Simulation summary

ScMnPd6 [P4/mmm]
functional: r²SCAN
volume: 15.3 Å³ per atom

Ru2CuAl6 [C2/m], Immm atomic arrangement
functional: HSE
density of states within about 0.4 eV of the Fermi level: 0.387 states/eV per atom

Ag6AsPSe8 [Pm]
functional: PET-OMAD-S (machine-learned potential)
volume: 23.8 Å³ per atom

Pb2SnCd2Te5 [R3m]
functional: r²SCAN
volume: 31.5 Å³ per atom

MnO2 (manganese(IV) oxide) [Pnnm]
functional: WC
net magnetic moment: 0.00 μB per atom

Ag2CuSnTe4 [Fmm2]
functional: LDA
density of states within about 0.4 eV of the Fermi level: 0.452 states/eV per atom

Ni5GaP [P4/mmm]
functional: PBEsol+DMFT
largest lasting moment of a d shell in the paramagnet: 0.050 μB
largest instantaneous moment of a d shell: 0.992 μB
mass enhancement of the quasiparticles: 1.331

DyHO2 [P2_1/m]
functional: TASK
largest spin moment on one atom: 4.791 μB
expt.: ordered moment = 9.4 μB (monoclinic, for Dy, 4.2 K)

Sb4TeSe3Cl4 [P3m1]
functional: PET-OMAD-S+D3(BJ) (machine-learned potential)
elastic constant C44: 15.09 GPa
Poisson's ratio (Hill average): 0.291

W2Si [P-31m], +1% biaxial strain in the (0001) plane
functional: r²SCAN
calculated band gap: 0.00 eV

Al4SnC2Se [P-6m2]
functional: GGA-PBEsol
volume: 14.0 Å³ per atom

VSe2 (vanadium(IV) selenide) [P4_2/mnm]
functional: r²SCAN
remark: doubtful: it relaxed to a cell whose proportions differ from the given one's by over 8%
volume: 21.5 Å³ per atom

EuAgSeF [P4/nmm]
functional: r²SCAN
remark: doubtful: it includes the strain energy of another functional's geometry
formation energy: -2.21 eV per atom

C12H10Cl2HgN2O4 [P-1], at 1 GPa
functional: rVV10
remark: doubtful
mean electron effective mass: 3.82 electron masses

delta-dinickel silicide, uniaxial strain ∥ [010]: -1%
functional: HSE
calculated band gap: 0.00 eV
expt.: unstrained Ni2Si (Pnma): band gap = 0 eV (metallic, no gap)

CH3F2NOS [P-1], under 2 GPa
functional: mBEEF
mean electron effective mass: 1.22 electron masses